Relaxed structures from a DFT study of an ordered monolayer of the silanetriol C8H20O3Si (O-H* + R-Si(OH)3 → O-Si(OH)2R* + H2O, R = octyl) on hydroxylated wurtzite ZnO(0001), with 5.6 bridging OH per nm²; 3.7 molecules per nm², 2 per cell

They can include metastable forms, forms that only their symmetry keeps from distorting, and reference structures, such as a clean host or a free molecule. Many lattices were held, and may come from another functional. Learned potentials proposed many of the starting structures, and made any amorphous part.

A slab (16 C, 42 H, 31 O, 2 Si and 24 Zn atoms), relaxed in rev-vdW-DF2 with the first 27 atoms held:
115
Lattice="5.587 0 0 0 9.677 0 0 0 42" pbc="T T F"
H 0.863 1.576 1
H 0.863 4.802 1
H 0.863 8.027 1
O 0.86 1.577 1.964
O 3.672 3.197 1.997
O 0.86 4.803 1.964
O 3.672 6.423 1.997
O 0.86 8.029 1.964
O 3.672 9.649 1.997
Zn 4.475 1.585 2.592
Zn 1.899 3.19 2.626
Zn 4.475 4.81 2.592
Zn 1.899 6.416 2.626
Zn 4.475 8.036 2.592
Zn 1.899 9.642 2.626
O 4.606 1.587 4.586
O 1.752 3.179 4.559
O 4.606 4.812 4.586
O 1.752 6.405 4.559
O 4.606 8.038 4.586
O 1.752 9.63 4.559
Zn 3.638 3.2 5.166
Zn 3.638 6.425 5.166
Zn 3.638 9.651 5.166
Zn 0.864 1.565 5.272
Zn 0.864 4.791 5.272
Zn 0.864 8.016 5.272
O 0.87 1.558 7.235
O 3.649 3.203 7.175
O 0.825 4.808 7.244
O 3.639 6.427 7.17
O 3.634 9.624 7.186
O 0.84 8.057 7.255
Zn 4.565 1.568 7.833
Zn 1.793 3.189 7.853
Zn 4.529 4.826 7.902
Zn 1.795 6.429 7.863
Zn 4.548 8.019 7.922
Zn 1.813 9.644 7.954
O 4.587 1.573 9.807
O 1.783 3.207 9.824
O 1.77 6.433 9.824
O 4.488 4.847 9.922
O 4.543 7.977 9.927
O 1.838 9.668 9.968
Zn 0.805 4.835 10.404
Zn 0.854 1.608 10.538
Zn 3.635 3.172 10.466
Zn 0.849 8.019 10.492
Zn 3.716 9.643 10.631
Zn 3.566 6.433 10.759
O 0.635 2.12 12.447
O 0.913 4.682 12.386
O 4.438 0.105 12.487
O 3.565 2.641 12.478
O 0.881 8.045 12.498
H 0.879 3.687 12.583
H 1.8 5.114 12.612
O 2.905 6.363 12.586
H 2.638 2.391 12.731
H 0.143 8.677 12.76
Si 4.808 1.594 13.087
Si 2.041 7.352 13.558
H 3.52 9.029 13.608
O 2.916 8.55 14.25
H 0.224 6.003 14.477
H 1.077 0.468 14.939
C 4.798 1.632 14.947
H 2.501 4.771 14.933
C 1.122 6.465 14.923
H 4.028 0.919 15.294
H 4.48 2.626 15.308
C 0.586 1.256 15.539
H 1.261 2.132 15.476
H 0.758 7.227 15.641
C 1.962 5.406 15.665
H 3.61 6.745 16.132
H 1.292 4.723 16.22
H 4.477 4.452 16.485
C 2.98 5.996 16.647
H 2.439 9.476 16.898
C 0.51 0.768 16.986
H 5.476 9.526 17.017
C 3.866 4.923 17.281
H 2.435 6.55 17.439
C 1.888 0.474 17.581
H 2.476 1.414 17.621
H 5.566 1.513 17.61
H 3.229 4.114 17.692
H 5.441 6.241 17.967
H 0.665 3.847 18.171
C 4.798 5.438 18.379
H 1.274 8.572 18.922
H 3.807 8.646 18.881
C 0.09 4.339 18.98
C 1.832 9.528 18.975
H 4.196 5.908 19.181
H 5.031 3.55 19.413
H 1.7 5.632 19.611
C 3.215 9.275 19.575
H 1.249 0.505 19.652
H 3.762 0.558 19.652
H 2.533 3.241 19.815
C 1.064 4.839 20.047
C 1.946 3.726 20.614
H 0.496 5.319 20.865
H 2.646 7.636 20.864
H 5.18 7.754 20.891
C 3.172 8.605 20.949
H 1.337 2.942 21.094
H 2.655 4.11 21.365
C 4.561 8.386 21.548
H 2.561 9.221 21.635
H 5.092 9.343 21.676
H 4.508 7.896 22.534

A slab (16 C, 42 H, 31 O, 2 Si and 24 Zn atoms), relaxed in rev-vdW-DF2 with the first 27 atoms held:
115
Lattice="5.587 0 0 0 9.677 0 0 0 42" pbc="T T F"
H 0.863 1.576 1
H 0.863 4.802 1
H 0.863 8.027 1
O 0.86 1.577 1.964
O 3.672 3.197 1.997
O 0.86 4.803 1.964
O 3.672 6.423 1.997
O 0.86 8.029 1.964
O 3.672 9.649 1.997
Zn 4.475 1.585 2.592
Zn 1.899 3.19 2.626
Zn 4.475 4.81 2.592
Zn 1.899 6.416 2.626
Zn 4.475 8.036 2.592
Zn 1.899 9.642 2.626
O 4.606 1.587 4.586
O 1.752 3.179 4.559
O 4.606 4.812 4.586
O 1.752 6.405 4.559
O 4.606 8.038 4.586
O 1.752 9.63 4.559
Zn 3.638 3.2 5.166
Zn 3.638 6.425 5.166
Zn 3.638 9.651 5.166
Zn 0.864 1.565 5.272
Zn 0.864 4.791 5.272
Zn 0.864 8.016 5.272
O 0.867 1.548 7.229
O 3.646 3.196 7.166
O 0.858 4.814 7.234
O 3.639 6.454 7.188
O 3.631 9.605 7.205
O 0.827 8.035 7.252
Zn 4.563 1.56 7.817
Zn 1.787 3.178 7.846
Zn 4.551 4.83 7.83
Zn 1.796 6.439 7.905
Zn 1.79 9.619 7.947
Zn 4.571 8.023 7.988
O 4.574 1.577 9.796
O 1.769 3.176 9.815
O 4.543 4.832 9.826
O 1.772 6.436 9.869
O 1.773 9.629 9.941
O 4.591 8.01 10.043
Zn 3.63 3.191 10.377
Zn 0.822 4.816 10.415
Zn 3.647 9.675 10.538
Zn 0.852 1.571 10.558
Zn 3.609 6.379 10.658
Zn 0.894 8.009 10.765
O 0.537 1.991 12.431
O 3.71 3.202 12.449
O 0.918 4.531 12.407
O 3.788 0.611 12.487
H 0.931 3.51 12.519
O 3.214 5.87 12.541
H 1.838 4.9 12.585
O 1.349 7.902 12.635
H 3.797 4.164 12.719
Si 4.643 1.926 13.075
H 3.741 9.449 13.096
Si 2.503 7.08 13.424
H 4.71 7.793 13.602
O 3.805 8.138 13.786
H 0.895 0.633 14.707
H 0.847 5.907 14.723
C 4.758 1.967 14.928
C 1.792 6.401 15.022
H 3.189 4.726 15.11
H 5.161 2.974 15.158
H 3.771 1.917 15.419
C 0.145 0.897 15.478
H 1.498 7.249 15.671
H 5.173 9.644 15.69
C 2.672 5.413 15.809
H 4.338 6.778 16.129
H 2.032 4.766 16.438
H 1.441 2.293 16.485
H 2.545 9.673 16.464
C 0.887 1.364 16.731
H 5.207 4.529 16.709
C 3.706 6.085 16.717
C 1.872 0.33 17.279
C 4.592 5.076 17.449
H 0.161 1.645 17.518
H 3.173 6.714 17.456
H 1.317 9.104 17.602
H 3.952 4.311 17.933
H 0.558 6.473 18.017
H 3.274 1.755 18.102
H 4.349 9.145 18.192
C 2.712 0.861 18.442
H 1.417 4.134 18.456
C 5.51 5.702 18.499
C 3.695 9.513 19.007
C 0.816 4.682 19.207
H 4.898 6.238 19.249
H 2.043 1.214 19.251
H 3.135 8.628 19.369
H 0.183 3.918 19.701
H 2.364 6.088 19.75
H 5.118 1.269 19.777
H 0.61 8.64 19.897
C 4.561 0.385 20.142
H 3.3 3.765 20.145
C 1.757 5.303 20.241
C 5.544 9.029 20.694
C 2.68 4.277 20.898
H 3.907 0.753 20.955
H 1.159 5.821 21.014
H 5.01 8.168 21.129
H 2.099 3.502 21.427
H 0.602 9.456 21.479
H 3.359 4.746 21.629

A slab (16 C, 42 H, 31 O, 2 Si and 24 Zn atoms), relaxed in rev-vdW-DF2 with the first 27 atoms held:
115
Lattice="5.587 0 0 0 9.677 0 0 0 42" pbc="T T F"
H 0.863 1.576 1
H 0.863 4.802 1
H 0.863 8.027 1
O 0.86 1.577 1.964
O 3.672 3.197 1.997
O 0.86 4.803 1.964
O 3.672 6.423 1.997
O 0.86 8.029 1.964
O 3.672 9.649 1.997
Zn 4.475 1.585 2.592
Zn 1.899 3.19 2.626
Zn 4.475 4.81 2.592
Zn 1.899 6.416 2.626
Zn 4.475 8.036 2.592
Zn 1.899 9.642 2.626
O 4.606 1.587 4.586
O 1.752 3.179 4.559
O 4.606 4.812 4.586
O 1.752 6.405 4.559
O 4.606 8.038 4.586
O 1.752 9.63 4.559
Zn 3.638 3.2 5.166
Zn 3.638 6.425 5.166
Zn 3.638 9.651 5.166
Zn 0.864 1.565 5.272
Zn 0.864 4.791 5.272
Zn 0.864 8.016 5.272
O 0.862 1.559 7.237
O 3.627 3.195 7.161
O 3.611 6.425 7.192
O 0.869 8.018 7.249
O 3.617 9.643 7.162
O 0.854 4.836 7.257
Zn 4.553 1.572 7.833
Zn 4.543 4.807 7.846
Zn 4.565 8.046 7.846
Zn 1.781 3.192 7.865
Zn 1.794 6.434 7.989
Zn 1.798 9.627 7.951
O 4.556 1.584 9.797
O 1.742 3.209 9.845
O 4.516 4.767 9.837
O 4.573 8.07 9.81
O 1.786 9.622 9.936
O 1.785 6.434 10.045
Zn 0.816 1.583 10.482
Zn 3.608 3.161 10.493
Zn 0.786 4.792 10.495
Zn 3.686 6.448 10.563
Zn 3.649 9.634 10.599
Zn 0.756 8.034 10.692
O 4.81 6.58 12.141
O 4.21 0.254 12.444
O 3.311 2.66 12.445
H 3.733 1.715 12.519
O 0.817 1.755 12.505
O 0.556 4.323 12.537
H 2.34 2.416 12.579
O 1.076 8.764 12.624
H 0.499 3.31 12.695
Si 0.101 0.398 13.114
H 1.094 7.976 13.24
Si 5.354 5.602 13.291
H 3.25 4.604 13.848
O 0.979 6.462 14.084
H 1.814 5.988 14.267
C 3.993 5.138 14.472
H 3.835 8.69 14.655
H 3.574 6.126 14.753
C 5.485 0.389 14.976
H 4.995 1.352 15.221
C 4.582 8.904 15.444
H 0.867 0.393 15.508
H 4.857 3.438 15.54
H 5.191 7.989 15.552
H 2.408 3.204 15.695
C 4.245 4.334 15.753
H 2.22 7.81 16.263
C 2.916 3.909 16.386
H 2.253 4.795 16.454
H 4.831 4.942 16.469
H 3.228 0.417 16.635
C 3.826 9.168 16.748
C 2.895 8.013 17.118
H 3.494 7.09 17.26
H 1.246 2.052 17.621
H 4.54 9.361 17.574
H 3.719 2.419 17.745
C 3.022 3.277 17.772
H 0.44 6.927 17.802
H 1.459 9.191 18.222
C 1.661 2.823 18.301
H 0.952 3.674 18.256
C 2.046 8.262 18.364
H 3.466 4.008 18.475
C 1.093 7.109 18.68
H 1.676 6.177 18.823
H 2.704 8.446 19.236
H 4.189 6.003 19.362
H 5.512 1.054 19.52
C 1.695 2.274 19.727
H 2.408 1.428 19.781
H 5.224 8.277 19.771
C 0.223 7.35 19.915
C 0.322 1.814 20.22
H 5.202 2.662 20.173
C 4.864 6.188 20.214
H 2.09 3.051 20.412
H 5.426 5.256 20.399
H 0.876 7.535 20.788
H 4.238 6.385 21.099
C 0.349 1.242 21.636
H 1.031 0.378 21.7
H 4.938 0.907 21.958
H 0.7 1.996 22.36

A slab (6 H, 27 O and 24 Zn atoms), relaxed in rev-vdW-DF2 with the first 27 atoms held:
57
Lattice="5.587 0 0 0 9.677 0 0 0 42" pbc="T T F"
H 0.863 1.576 1
H 0.863 4.802 1
H 0.863 8.027 1
O 0.86 1.577 1.964
O 3.672 3.197 1.997
O 0.86 4.803 1.964
O 3.672 6.423 1.997
O 0.86 8.029 1.964
O 3.672 9.649 1.997
Zn 4.475 1.585 2.592
Zn 1.899 3.19 2.626
Zn 4.475 4.81 2.592
Zn 1.899 6.416 2.626
Zn 4.475 8.036 2.592
Zn 1.899 9.642 2.626
O 4.606 1.587 4.586
O 1.752 3.179 4.559
O 4.606 4.812 4.586
O 1.752 6.405 4.559
O 4.606 8.038 4.586
O 1.752 9.63 4.559
Zn 3.638 3.2 5.166
Zn 3.638 6.425 5.166
Zn 3.638 9.651 5.166
Zn 0.864 1.565 5.272
Zn 0.864 4.791 5.272
Zn 0.864 8.016 5.272
O 0.869 1.579 7.243
O 3.651 3.2 7.153
O 0.887 4.796 7.234
O 3.582 6.386 7.174
O 3.613 9.641 7.181
O 0.84 8.061 7.261
Zn 4.559 1.59 7.836
Zn 4.589 4.799 7.846
Zn 4.518 7.998 7.812
Zn 1.829 3.185 7.929
Zn 1.742 6.428 7.948
Zn 1.794 9.667 7.969
O 4.548 1.577 9.8
O 4.709 4.833 9.804
O 4.422 7.898 9.798
O 1.923 3.133 9.887
O 1.809 0.022 10.008
O 1.627 6.507 9.95
Zn 3.535 6.272 10.45
Zn 0.682 8.133 10.507
Zn 3.722 9.62 10.479
Zn 0.774 1.644 10.599
Zn 3.778 3.276 10.627
Zn 0.95 4.697 10.672
O 5.538 3.133 11.859
O 2.779 4.934 11.858
O 5.286 9.384 11.876
H 5.527 3.062 12.831
H 2.848 5.02 12.826
H 5.165 9.185 12.822
